Computed values

Compound & Space group & Case & Method & Remark & Result \\
\hline
reaction Ru(EtCp)(dmpd)* → Ru(cyclo[C(CH2CH3)CCHCHCH])(dmpd)* + H* on Ru(10-15) precovered with 5.9 NH per nm² & - & 1.69 nm² cell, dmpd: 2,4-dimethylpentadienyl & harmonic transition-state theory on RPBE//rev-vdW-DF2 & the layer rearranges into a higher form than its reference, and a lower one may exist; the search may have missed a lower arrangement of the layer; may be too fast, as any rise to the separated fragments isn't counted; the reactant is unbound in this method, so this means little & log10 of the rate constant of the forward reaction in s⁻¹ at 200 °C -4.6; log10 of the rate constant of the forward reaction in s⁻¹ at 300 °C -1.6; log10 of the rate constant of the forward reaction in s⁻¹ at 400 °C 0.5 \\
hexagonal gallium nitride & - & iron-on-gallium substitution adjacent to the nitrogen self-interstitial (Fe_Ga–N_i), charge +2, spin 2, about C1 symmetry, nucleus: Ga with 4 N at 1.94 to 1.97 Å, 3.26 Å from the atom with the most spin & HSE06 & may be spin-contaminated; the sign means little, as η is near 1 & ⁶⁹Ga quadrupolar coupling constant CQ 7.24 MHz; η_EFG 0.91 \\
ordered Mg0.25Zn0.75Se & P-43m & ruthenium-on-zinc substitution (Ru_Zn), ordered phase of the alloy & DD-RSH-CAM & - & emission linewidth at room temperature for electron capture by the +1 charge state 0.29 eV \\
bare Ir(111) & - & band of the skeletal bend at C bonded to three C and Ru (mixed with the C-C stretch of CH2 bonded to two C; skeletal bend at CH bonded to two C and Ru; the lower in wavenumber of 2 such; one mode per cell) at the reacting site after the step Ru(EtCp)2 → C14H17Ru* + H* (Ru(EtCp)2 dissociates at a C-H bond of an ethyl's CH3), 1.0 nm² cell & r2SCAN+rVV10 & such values missed their lab check in r2SCAN+rVV10; the product may have lower forms & harmonic vibrational frequency 607 cm^-1; ν̃_harm with H replaced by ²H 550 cm^-1 \\
antipolar orthorhombic (Pbca) ZrO2 doped with 6.25 cat.% Pr, charge-compensated by oxygen vacancies on 1.56% of the O sites & - & zero stress, one Zr30Pr2O63 special quasirandom structure (SQS) & LDA & not checked against measurements & ΔE relative to the polar Pca2_1 phase -6.8 meV per formula unit \\
N2 adsorbed on the Rh(111) surface with 1.9 preadsorbed EtCp ligands per nm² & - & surface cell area 1.57 nm² & RPBE//rev-vdW-DF2 & the same calculation in rev-vdW-DF2 missed its lab check on clean surfaces & adsorption energy E_ads (negative = bound) -0.04 eV \\
gaseous SnHBr3 & - & name: tribromohydridotin & binary-encounter-Bethe (BEB) theory on G0W0 levels//ωB97X-D3(BJ) & not checked against measurements & electron energy at the ionization cross section maximum 59 eV \\
AuAl2 & Fm-3m & Mo on Au's site & r2SCAN & not checked against measurements & heat of solution of molybdenum (references: bulk Mo and bulk Au) 3.31 eV \\
Σ3 symmetric tilt grain boundary with (112) boundary plane and [1-10] tilt axis in CsCl-type NiAl & - & uniaxially strained along the GB normal at 0 K with no lateral relaxation, 44-site bicrystal, minimum width 4.0 Å, GB spacing 13 Å, kinetic-energy cutoff 450 eV, strain from the length of the clean bicrystal & r2SCAN & not fully relaxed & largest void radius r_void to the nearest atomic center at ε = 18% 2.6 Å; maximum transverse slip between neighbouring atoms at 18% strain 0.7 Å \\
c-silicon & - & substitutional gold dopant adjacent to a substitutional antimony dopant (Au_Si–Sb_Si), charge +1, spin 1/2, about Cs symmetry, nucleus: Sb with 3 Si at 2.53 to 2.54 Å and 1 Au at 2.61 Å, part of the defect, 4.08 Å from the atom with the most spin & HSE06 & the ground state is unsure; the isotropic part lacks core polarization & isotropic ¹²¹Sb hyperfine coupling constant -41.9 MHz; axial component (A∥ − A_iso)/2 of the antimony-121 hyperfine tensor 8.33 MHz \\
gaseous Ti(acac)Cl3 & - & acac: acetylacetonate & ωB97X-D3(BJ) & - & electric dipole magnitude 7.72 D \\
monoclinic gallium oxide & - & lithium-on-gallium substitution adjacent to a nitrogen-on-oxygen substitution (Li_Ga–N_O), q = 0, S = 1/2, O site (3 Ga neighbors, d_avg = 1.91 Å) and Ga site (6 O neighbors, d_avg = 2.00 Å), point group ~C1 & r2SCAN on HSE06 geometries & - & total gallium spin population 0.00 electrons; total lithium spin population 0.00 electrons; total nitrogen spin population 0.71 electrons; total oxygen spin population 0.29 electrons \\
diamond-cubic Ge & Fd-3m & B on Ge's site next to interstitial F, at the measured lattice, charge 0, Cs symmetry, atom: the defect's B, with 1 F and 3 Ge as neighbours & r2SCAN & - & single-atom spring constant k_max along the stiffest direction with all other atoms clamped 14.7 eV/Å²; intermediate principal value of the onsite force-constant tensor Φii (all other atoms clamped) 12.6 eV/Å²; smallest eigenvalue of the on-site force-constant matrix with all other atoms held fixed 12.4 eV/Å² \\
CaTiO3–CaHfO3 perovskite superlattice with (111) orientation & - & repeat unit of 3 + 1 cation layers, cell fully relaxed in P21/c, pseudocubic a, b, c from shortest to longest & PBEsol & the same calculation in PBEsol on the r2SCAN+rVV10 structure missed its lab check & clamped-ion permittivity ε∞,a 5.73; ion-clamped dielectric constant along b 5.74; c-axis electronic dielectric constant 5.74 \\
clean (111)-oriented Cu2O surface & - & C atom (in C5H8N2; bonded to H, C and N; one of 2 alike) of reacted 1,3-dimethylimidazol-2-ylidene (turned into C5H8N2O (with O from the slab, with no bond to the surface)), surface coverage 0.81 nm⁻² & PBEsol ΔSCF on r2SCAN+rVV10 geometries & not checked against measurements; another termination may be more stable; the surface is metastable, as it has a lower form; includes a rearrangement of the slab; other products may be lower; less sure, as electrons probably drifted into a level that the hole pulls down & core-level C 1s binding-energy shift (relative to C bonded to H, C and N in gaseous IMe) 0.41 eV \\
amorphous In-Ga-Zn oxide (In:Ga:Zn = 3:1:2) & - & O atom (of those within 4 Å) whose 1s level changes most at interstitial H (charge -1) & HSE06 on r2SCAN geometries & such values missed their lab check; a learned potential made the glass; some sites aren't minima in HSE06; some sites include a lasting rearrangement of the glass; most sites probably have a lower form & ¹⁷O C_Q magnitude (mean of 28 sites) 4.04 MHz; ¹⁷O C_Q magnitude (min of 28 sites) 1.50 MHz; ¹⁷O NMR quadrupolar coupling magnitude abs(C_Q), highest of 28 sites 6.56 MHz; ¹⁷O NQCC (C_Q) magnitude scatter (1σ, N = 28 sites) 1.20 MHz \\
the aqueous cleavage of the Si-H bond of Si(SiH3)3-H (a cluster model of silicon) by OH⁻ & - & 4 further explicit waters, etchant at 1 mol/L, associative path & ωB97M-V/SMD//B3LYP-D4 & this method missed its lab check & gas-phase electronic contribution to the activation free energy at 25 °C -20.0 kJ mol⁻¹; solvation contribution to the Gibbs free energy of activation (implicit solvent, 25 °C) 44.1 kJ mol⁻¹; contribution of the zero-point energy change to the free energy of activation at 25 °C -2.9 kJ mol⁻¹; thermal enthalpy contribution to the Gibbs free energy of activation at 25 °C -0.2 kJ mol⁻¹; entropic contribution (−TΔS‡) to the Gibbs free energy of activation at 25 °C 55.0 kJ mol⁻¹ \\
PtF4 adsorbed on silicon-terminated PtSi(011) (lattice axes b < a < c) with a precoverage of 12.7 Pt per nm² & - & surface cell area 1.58 nm² & rev-vdW-DF2 & the surface itself rearranges; the layer rearranges into a lower form than its reference; an adsorbed state may be short-lived; the layer is metastable & shortest bond from adsorbate Pt to surface Pt 2.69 Å; shortest F-Pt distance (adsorbate F, surface Pt) 2.16 Å; longest Pt-F bond length in the adsorbate 2.01 Å \\
solid Sn3(Me)6S3 & - & crystal of discrete molecules packed in P21/c, 8 f.u. in the primitive cell & r2SCAN+rVV10//rev-vdW-DF2 & the same calculation in rev-vdW-DF2 missed its lab check on differences between like compounds; melting and decomposition are ignored & log₁₀[p_vap(25 °C)/Pa] -2.9; log₁₀[p_vap(75 °C)/Pa] -0.1; log₁₀[p_vap(125 °C)/Pa] 2.0; log₁₀[p_vap(175 °C)/Pa] 3.7; sublimation temperature at 1 Torr vapor pressure 400 K \\
surface-fluorinated (-111)-oriented monoclinic HfO2 (fluorine areal density 18.3 nm⁻²) & - & Cl atom (bonded to Ti; one of 3 alike) of intact adsorbed TiCl4, surface coverage 0.76 nm⁻² & r2SCAN ΔSCF on r2SCAN+rVV10 geometries & not checked against measurements; the surface is metastable, as it has a lower form; partly dissociated, with a bond stretched by over 18%; a bond of the surface opens & chemical shift ΔEb of the chlorine 2p3/2 binding energy relative to chlorine bonded to titanium in TiCl4 vapour -1.06 eV; initial-state contribution to the chlorine 2p3/2 chemical shift from chlorine bonded to titanium in TiCl4 vapour -0.06 eV; final-state component ΔE_final of the Cl 2p3/2 shift from Cl bonded to Ti in TiCl4 gas -1.00 eV \\
monoclinic zirconia & - & nitrogen-on-oxygen substitution adjacent to a scandium-on-zirconium substitution (N_O–Sc_Zr), charge +4, at a 3-fold site of O, C1 symmetry, local vibrational mode: the 2nd highest of 2 & RPBE at r2SCAN's lattice & its lab check passed, but had no case like this; the structure may be metastable in r2SCAN & vibrational wavenumber in the harmonic approximation using a cell with 72 sites and a single k point 846 cm^-1 \\
one B atom on free-standing monolayer h-BN with a four-atom hole (one B and its three neighbours) & - & at the penetration transition state & r2SCAN+rVV10 & bonds of the sheet break open; changing places with one of the sheet's atoms may be far easier & vertical distance from the central plane of the sheet 0.00 Å; B Bader charge -1.07 e; local magnetic moment of B (PAW sphere) 0.29 μ_B; shortest distance from the guest B to the sheet's B 1.55 Å; max. atomic displacement (sheet) 0.41 Å; energy cost of deforming the sheet 2.24 eV \\
interstitial O in non-crystalline In-Zn oxide of metal ratio In:Zn = 5:1 & - & site in which it sits as a peroxide ion with charge 0, one O having neighbours Zn, Zn, In at 2.02, 2.04, 2.26 Å and the other In, In at 2.14, 2.15 Å & HSE06 & a learned potential made the glass; not checked against measurements, and a related check on crystals missed; a single hole may be bound too weakly; one site in one model; includes a lasting rearrangement of the glass & (0/-) thermodynamic transition level below the conduction band edge 0.75 eV; (-/2-) thermodynamic transition level below the conduction band edge 0.29 eV; (0/-) thermodynamic transition level above the valence band edge 1.15 eV; (-/2-) thermodynamic transition level above the valence band edge 1.62 eV \\
amorphous SiO2 with a surface concentration of 1.4 free –OH sites/nm² & - & etch step (*O)3SiF + HF(g) + H2O(g) → (*O)2SiF2 + *OH + H2O(g) (HF breaking the Si-O back bond, with H2O as the proton's relay), Si site, starting coordination 1 F (1.58 Å) + 3 O (1.63, 1.63, 1.65 Å), rupture of the 1.65 Å bond, lateral cell area 1.45 nm² & HSE06-D3(BJ)//r2SCAN+rVV10 with a ωB97M-V cluster correction & not checked against measurements; one patch of a glass that a learned potential made; one site of one small amorphous model; the surface is metastable, as it has a lower form & total binding energy of the two coadsorbed reactants relative to the free molecules and surface (negative if bound) -0.99 eV \\